DFT results

CsReCl6 (R-3) by PET-OMat-S (machine-learned potential) -> C44 2.50 GPa, VRH Poisson's ratio 0.319, longitudinal sound speed in the polycrystalline material 1.672 km s⁻¹, transverse wave speed cT in a polycrystalline solid 0.863 km s⁻¹, Debye temperature (elastic) 90.76 K
AgAu₄Pd₄, film, in (100) orientation,, thickness ≈ 8 Å, indices referred to the ordered cell, Ni substituted for the outermost Au by DFT-PBEsol -> avg. NN distance rNN 2.547 Å, separation of the outermost nuclei along the surface normal 6.671 Å, distance from a substituted site to the nearest host atom in the film 2.486 Å
ScHf₃Ge₄Sb₄ (I4mm, #107) by PET-OMAD-S (machine-learned potential) -> E_f -0.6 eV per atom
Al₂Ni₃Co₂ (C2/m, #12) by AM05 -> magnetic moment per atom 0.4 Bohr magnetons per atom
SnSb₂Te₄ (R3̄m, #166), tungsten substitutional on antimony, 1-in-8 replacement by DFT (r2SCAN) -> net spin magnetization integrated over the cell 3 μB, highest spin magnetic moment among all atomic sites 2.014 μB
Cd2Hg3Zn2Te7 (P1), Li substituting for Hg (site 3 of 3), 1 in 6 by r2SCAN+D4 (remark: doubtful: it includes the strain energy of another functional's geometry) -> substitution energy -0.9 eV
Al₂Cu₃Y (Cmmm, #65), zirconium substitutional on yttrium, 1-in-6 replacement by DFT (r2SCAN) -> cell parameter a 5.222 Å, b-axis lattice constant 8.692 Å, unit-cell parameter c 4.090 Å, average of the 18 shortest interatomic distances from the doping site 3.138 Å, relative change in mean atomic volume -1.226 %
IrO2 (P42/mnm), Zn substituting for Ir, 1 in 8 by DFT (r2SCAN) -> substitution energy -0.7 eV